DFT results

PBEsol run on BiGaO3(0 0 1) slab (P2_1/c), 7.5 Å thick layer finished: E_vac − E_VBM = 5.85 eV
HSE06 run on iron orthovanadate-IV(0 0 1) slab, 4.8 Å thick layer (remark: not the ground state) finished: E_vac − E_VBM = 8.81 eV
HSE06 run on neptunium(III) chloride (NpCl3) (P6_3/m), (0001)-oriented surface, 10.5 Å thick layer finished: E_vac − E_VBM = 5.85 eV
HSE06 run on MgS2Zn(1 1 0) slab (I-42d), 9.8 Å thick layer finished: E_vac − E_VBM = 6.93 eV
r2SCAN run on Cs2Po5(0 0 1) slab (C2/m), 10.6 Å thick layer finished: E_vac − E_VBM = 3.30 eV
r2SCAN+D3(BJ)-ATM run on NaO (Cmce), (110) surface, 10.7 Å film finished: E_vac − E_VBM = 3.47 eV
HSE06 run on Mg2HgZnS4 (P3m1), (11-20) surface, 8.0 Å film finished: E_vac − E_VBM = 6.69 eV
HSEsol run on CsYbI3 (Pnma), (001) surface, 8.3 Å film (remark: 4f levels left out) finished: E_vac − E_VBM = 6.95 eV
HSEsol run on Pb6Se5Te(10-10) slab (P-3m1), 11.3 Å thick layer finished: E_vac − E_VBM = 5.22 eV
r2SCAN run on HfO6PbSr2(0 1 0) slab (P2_1/c), 11.8 Å thick layer finished: E_vac − E_VBM = 6.31 eV
r2SCAN+SOC run on chalcopyrite BeGeN2(1 1 0) slab, 7.4 Å thick layer finished: E_vac − E_VBM = 6.09 eV
HSE06 run on AsBaFHg(1 0 0) slab (P4/nmm), 8.9 Å thick layer finished: E_vac − E_VBM = 3.72 eV
rVV10 run on HfZrS3Se (C2/m), sheet, 2 layers finished: E_vac − E_VBM = 6.15 eV
r2SCAN+SOC run on Sr2CuO2Br (R-3m), (11-20) surface, 6.0 Å film finished: E_vac − E_VBM = 3.22 eV
HISS run on TeSe2, S substituting for Se in a sheet, 1 in 24 finished: E_vac − E_VBM = 6.22 eV
WC run on AsGa2N(11-20) slab (R3m), 5.4 Å thick layer finished: E_vac − E_VBM = 4.89 eV